Simulation summary

compound; symmetry; case; theory; remark; result
In2TeSe; P-6m2; holes; r2SCAN+SOC; The undoped crystal's own electrons and holes change the coefficient by 10 μV/K or more up to 10¹⁸ per cm³ at 600 K and up to 10¹⁹ at 900 K, and the second set's often at heavier doping and lower temperature too. Those values, of which some even have their sign reversed, hang on the gap, and on giving electrons and holes the same relaxation time. r2SCAN usually makes a gap too narrow. HSE06 gives these bands a gap of 0.59 eV; thermopower at 900 K for a doping level of 1e+18 cm⁻³ -5 μV/K
monoclinic BiSbTe3; #11; holes; r2SCAN+SOC; The undoped crystal's own electrons and holes change the coefficient by 10 μV/K or more up to 10¹⁸ per cm³ at 300 K, up to 10²⁰ at 600 K and up to 10²⁰ at 900 K, and the second set's often at heavier doping and lower temperature too. Those values, of which some even have their sign reversed, hang on the gap, and on giving electrons and holes the same relaxation time. r2SCAN usually makes a gap too narrow. HSE06 gives these bands a gap of 0.33 eV; thermopower at 900 K for a doping level of 1e+19 cm⁻³ -2 μV/K
tetragonal HfBa2Se2S2; #139; holes; r2SCAN+SOC; The undoped crystal's own electrons and holes change the coefficient by 10 μV/K or more up to 10¹⁹ per cm³ at 900 K, and the second set's often at heavier doping and lower temperature too. Those values hang on the gap, and on giving electrons and holes the same relaxation time. r2SCAN usually makes a gap too narrow. HSE06 gives these bands a gap of 1.27 eV; thermopower at 900 K for a doping level of 1e+18 cm⁻³ 56 μV/K
rhombohedral hafnium ruthenium antimonide (Hf2Ru3Sb2); #160; electrons as charge carriers; HSE06+SOC; -; "thermopower at 900 K for a doping level of 1e+18 cm⁻³ 233 μV/K; thermopower at 900 K for a doping level of 1e+19 cm⁻³ -627 μV/K; thermopower at 900 K for a doping level of 1e+20 cm⁻³ -490 μV/K; thermopower at 900 K for a doping level of 1e+21 cm⁻³ -293 μV/K"
Lu2Si2O7; C2/m; holes; HSE06+SOC; -; "thermopower at 900 K for a doping level of 1e+18 cm⁻³ 852 μV/K; thermopower at 900 K for a doping level of 1e+19 cm⁻³ 654 μV/K; thermopower at 900 K for a doping level of 1e+20 cm⁻³ 456 μV/K; thermopower at 900 K for a doping level of 1e+21 cm⁻³ 262 μV/K"
monoclinic magnesium metavanadate (MgV2O6); #15; holes; HSE06+SOC; -; "thermopower at 900 K for a doping level of 1e+18 cm⁻³ 829 μV/K; thermopower at 900 K for a doping level of 1e+19 cm⁻³ 631 μV/K; thermopower at 900 K for a doping level of 1e+20 cm⁻³ 433 μV/K; thermopower at 900 K for a doping level of 1e+21 cm⁻³ 239 μV/K"
tetradymite Bi2Te2S; -; electrons as charge carriers; HSE06+SOC; -; thermopower at 900 K for a doping level of 1e+18 cm⁻³ -59 μV/K
Ca4SiN4; P21/c; electrons; HSE06+SOC; -; thermopower at 900 K for a doping level of 1e+21 cm⁻³ -45 μV/K
orthorhombic calcium tin telluride (CaSn4Te5); #71; electrons as charge carriers; r2SCAN+SOC; The undoped crystal's own electrons and holes change the coefficient by 10 μV/K or more up to 10¹⁸ per cm³ at 600 K and up to 10¹⁹ at 900 K, and the second set's often at heavier doping and lower temperature too. Those values, of which some even have their sign reversed, hang on the gap, and on giving electrons and holes the same relaxation time. r2SCAN usually makes a gap too narrow. HSE06 gives these bands a gap of 0.40 eV; thermopower at 900 K for a doping level of 1e+18 cm⁻³ 9 μV/K
β-dirubidium oxalate; -; holes; HSE06+SOC; The holes are so heavy that they may hop rather than move in bands, which the calculation assumes; "thermopower at 900 K for a doping level of 1e+18 cm⁻³ 832 μV/K; thermopower at 900 K for a doping level of 1e+19 cm⁻³ 633 μV/K; thermopower at 900 K for a doping level of 1e+20 cm⁻³ 434 μV/K; thermopower at 900 K for a doping level of 1e+21 cm⁻³ 234 μV/K"
hexagonal carborundum (SiC); #186; electrons as charge carriers; HSE06+SOC; -; "thermopower at 900 K for a doping level of 1e+18 cm⁻³ -640 μV/K; thermopower at 900 K for a doping level of 1e+19 cm⁻³ -442 μV/K; thermopower at 900 K for a doping level of 1e+20 cm⁻³ -250 μV/K; thermopower at 900 K for a doping level of 1e+21 cm⁻³ -89 μV/K"
trigonal Bi4As2S3; #164; holes; HSE06+SOC; -; "thermopower at 900 K for a doping level of 1e+18 cm⁻³ 32 μV/K; thermopower at 900 K for a doping level of 1e+19 cm⁻³ 51 μV/K; thermopower at 900 K for a doping level of 1e+21 cm⁻³ 134 μV/K"
hexagonal calcium zinc germanide (CaZnGe); #194; holes; r2SCAN+SOC; The undoped crystal's own electrons and holes change the coefficient by 10 μV/K or more up to 10²⁰ per cm³ at 300 K, up to 10²⁰ at 600 K and up to 10²⁰ at 900 K, and the second set's often at heavier doping and lower temperature too. Those values, of which some even have their sign reversed, hang on the overlap, and on giving electrons and holes the same relaxation time. r2SCAN can close a real gap. HSE06 gives these bands no gap; thermopower at 900 K for a doping level of 1e+20 cm⁻³ -8 μV/K
triclinic lanthanum phosphinate (La(H2PO2)3); #2; electrons as charge carriers; HSE06+SOC; -; "thermopower at 900 K for a doping level of 1e+18 cm⁻³ -786 μV/K; thermopower at 900 K for a doping level of 1e+19 cm⁻³ -587 μV/K; thermopower at 900 K for a doping level of 1e+20 cm⁻³ -389 μV/K; thermopower at 900 K for a doping level of 1e+21 cm⁻³ -191 μV/K"
tetragonal ThPSe; #129; electrons as charge carriers; r2SCAN+SOC; The undoped crystal's own electrons and holes change the coefficient by 10 μV/K or more up to 10²¹ per cm³ at 300 K, up to 10²¹ at 600 K and up to 10²¹ at 900 K, and the second set's often at heavier doping and lower temperature too. Those values, of which some even have their sign reversed, hang on the overlap, and on giving electrons and holes the same relaxation time. r2SCAN can close a real gap; "thermopower at 900 K for a doping level of 1e+18 cm⁻³ 3 μV/K; thermopower at 900 K for a doping level of 1e+19 cm⁻³ 3 μV/K; thermopower at 900 K for a doping level of 1e+20 cm⁻³ 3 μV/K; thermopower at 900 K for a doping level of 1e+21 cm⁻³ 3 μV/K"
K3Ta(O2)4; I-42m; electrons; HSE06+SOC; -; "thermopower at 900 K for a doping level of 1e+18 cm⁻³ -780 μV/K; thermopower at 900 K for a doping level of 1e+19 cm⁻³ -582 μV/K; thermopower at 900 K for a doping level of 1e+20 cm⁻³ -385 μV/K; thermopower at 900 K for a doping level of 1e+21 cm⁻³ -201 μV/K"
tetragonal platinum antimonide (Pt3Sb); #139; holes; HSE06+SOC; -; thermopower at 900 K for a doping level of 1e+21 cm⁻³ 9 μV/K
orthorhombic niobium nickel telluride (NbNiTe5); #63; holes; HSE06+SOC; -; "thermopower at 900 K for a doping level of 1e+18 cm⁻³ -2 μV/K; thermopower at 900 K for a doping level of 1e+19 cm⁻³ -2 μV/K; thermopower at 900 K for a doping level of 1e+20 cm⁻³ -2 μV/K; thermopower at 900 K for a doping level of 1e+21 cm⁻³ -3 μV/K"
hexagonal zinc monoxide (ZnO); #186; holes; HSE06+SOC; -; "thermopower at 900 K for a doping level of 1e+18 cm⁻³ 798 μV/K; thermopower at 900 K for a doping level of 1e+20 cm⁻³ 403 μV/K; thermopower at 900 K for a doping level of 1e+21 cm⁻³ 214 μV/K"